Computed values

Task: estimate the r²SCAN result for NiMn2S3 (space group P63/mcm).
Answer: volume 16.2 Å³ per atom

Task: estimate the r²SCAN result for TiV2S4 (space group C2/m).
Answer: volume 17.1 Å³ per atom

Q: What does r²SCAN give for NaMgAlF6 (space group I-4)?
A: The volume is 11.5 Å³ per atom.

Q: What does r²SCAN give for CsGaSn2S6 (space group P1)?
A: The volume is 28.3 Å³ per atom.

Q: What does r2SCAN+rVV10 give for BeBS2 (space group I-42m)?
A: The volume is 16.7 Å³ per atom.

Q: What does GGA-PBE give for BaHfS3 (space group Pnma)?
A: The volume is 24.7 Å³ per atom.

Q: What does r2SCAN+rVV10 give for LiBe2(BO3)F2 (space group P1)?
A: The volume is 9.4 Å³ per atom.

Q: What does r²SCAN give for Ba2FeSbO6 (space group R-3m)?
A: The volume is 14.1 Å³ per atom.

Task: estimate the GGA-PBE result for Mg7Ag (space group Im-3m).
Answer: volume 21.6 Å³ per atom

Q: What does r²SCAN give for ReP2O7 (space group Pa-3)?
A: The volume is 13.8 Å³ per atom.

Q: What does GGA-PBE give for CrCoAs (space group P-62m)?
A: The volume is 13.0 Å³ per atom.

Q: What does r²SCAN give for Ba2Fe2Al2H13 (space group P1)?
A: The volume is 9.8 Å³ per atom.

Q: What does r²SCAN give for MnFeSb2 (space group P-3m1)?
A: The volume is 20.5 Å³ per atom.

Task: estimate the GGA-PBE result for ZrW14Al (space group Pm-3m) (no spin).
Answer: volume 16.3 Å³ per atom

Q: What does r²SCAN give for MnRhH2 (space group R-3m)?
A: The volume is 8.4 Å³ per atom.

Q: What does r2SCAN+U give for Li2Mo3F12 (space group P21/c)?
A: The volume is 12.9 Å³ per atom.